crystal & case & theory & remark & result \\
\hline
hcp Co & diffusion of the Ta_Co-Vac_Co complex, path: the lowest for long-range travel & RPBE & a rival form or path lies close; this method missed its lab check & lowest principal value of the elastic dipole difference, saddle point minus orientation-averaged ground state (positive = expansive) -1.5 eV; middle eigenvalue of ΔP = P_saddle − ⟨P_ground state⟩, with ⟨ ⟩ the average over orientations (positive for lattice expansion) 4.4 eV; largest principal value of the saddle-point elastic dipole tensor relative to the orientationally averaged ground-state dipole tensor (positive for lattice expansion) 7.0 eV \\
gaseous SiCl(NH3)⁻ & triplet, in loosely held pieces, anion of: amminechlorosilicon & ωB97X-D3(BJ) & - & charge on the Si atom from Hirshfeld population analysis (HPA) -0.55 e; charge on the Cl atom from Hirshfeld population analysis (HPA) -0.36 e; unpaired spin population on silicon from Hirshfeld analysis 1.78; unpaired spin population on chlorine from Hirshfeld analysis 0.16 \\
the gas-phase reaction SiH2(NH2Me) → SiH2 + MeNH2 & - & a collision-limit estimate on r2SCAN-D4//PBE0-D3(BJ) & not checked against measurements & log10 of the upper limit to the high-pressure-limit rate constant (s⁻¹) at 200 °C 1.9; log10 of the upper limit to the high-pressure-limit rate constant (s⁻¹) at 300 °C 4.6; log10 of the upper limit to the high-pressure-limit rate constant (s⁻¹) at 400 °C 6.4 \\
initially clean wurtzite ZnO(10-10) surface after adsorption of 3.0 HF molecules per nm² & 1.34 nm² cell & r2SCAN+rVV10 & - & highest occupied state of the slab relative to the vacuum level -7.06 eV; LUMO energy of the slab with respect to the vacuum level -5.74 eV \\
Mo_3 cluster on α-cristobalite SiO2(101) (4.9 NH2/nm²) & lowest heaped or upright form & r2SCAN+rVV10 & may include a change of the surface itself; the program warned about an electronic state; the surface is metastable, as it has a lower form & shortest Mo-Mo distance in the cluster 2.15 Å; minimum distance to surface N atoms 2.28 Å; Bader charge transfer from the cluster to the support (positive when the cluster loses electrons) 0.02 e; cluster-projected net spin moment, Hirshfeld scheme 1.8 μB; adhesion energy of the cluster to the support, without cluster relaxation energy (positive = attractive) 2.32 eV \\
amorphous In-Ga-Zn oxide (In:Ga:Zn = 1:1:4) & H that isn't a hydroxyl's at an O vacancy holding one H (charge 0; with one electron trapped on metals) & r2SCAN & not checked against measurements; a learned potential made the glass; such forms are almost never the stable ones; some sites may ionize in a larger cell & average isotropic ¹H HFCC for 4 sites 58 MHz; lowest isotropic hyperfine constant of ¹H across 4 sites 6 MHz; max. a_iso(¹H) over 4 sites 124 MHz; ¹H isotropic HFCC std. dev. (1σ, 4 sites) 54 MHz \\
Ru_4 on clean MgO(100) & unreacted with the surface & PBEsol & the same calculation in r2SCAN+rVV10 missed its lab check & energy of the heaped or upright form less the flat-lying form 0.84 eV \\
RuCp2 adsorbed on hydroxylated monoclinic HfO2(001), with 7.6 bridging OH per nm² & coverage 0.95 per nm², intact & ωB97M-V//r2SCAN+rVV10 & not checked against measurements & E_ads (negative for stable adsorption) -0.81 eV \\
the (40-41) twin boundary in WC-type MoP & - & PBEsol & not checked against measurements & specific grain boundary energy 1.447 J m-2 \\
Ge(100)-(2×1), with one OH and one H on each dimer, and every OH on the same side of the row & reaction O-H* + GaMe3 → O-GaMe2* + CH4 (first ligand exchange), 1.28 nm² cell & rev-vdW-DF2//r2SCAN+rVV10 & r2SCAN+rVV10 missed its lab check on barriers & activation energy from the adsorbed state 0.91 eV; ΔE‡ measured from the infinitely separated reactants 0.02 eV; reverse barrier height with respect to the products in their adsorbed state 1.48 eV; overall reaction barrier, maximum energy rise from any state to a subsequent state, including product desorption 0.91 eV \\
gaseous CrOCl3 & name: trichlorooxochromium & ωB97X-D3(BJ) & - & E_ZPE 0.213 eV; lowest harmonic vibrational frequency 69 cm-1; highest harmonic vibrational frequency 1187 cm-1 \\
isolated neutral Be–Be atom pair & lowest electronic state found, relative to the separate atoms & scalar-relativistic PBE0 & not checked against measurements & two-body interaction energy at 0.25 Å separation 329.4 eV; two-body interaction energy at 0.3 Å separation 228.9 eV; two-body interaction energy at 0.35 Å separation 163.2 eV; two-body interaction energy at 0.4 Å separation 119.0 eV; two-body interaction energy at 0.45 Å separation 88.87 eV; two-body interaction energy at 0.5 Å separation 67.93 eV \\